Simulation summary

| Crystal | Symmetry | Case | Functional | Result |
|---|---|---|---|---|
| AsCa2MgP | Cmc21, No. 36 | neutral point defect V_P, 30-atom cell | HSE06 | calculated widest gap near the Fermi level 1.419 eV; calculated gap between filled and empty levels 0.000 eV |
| ZnO | P3m1 | Al substituting for Zn (site 6 of 6), 1 in 18 | PET-OMat-S+D3(BJ) (machine-learned potential) | substitution energy -2.8 eV |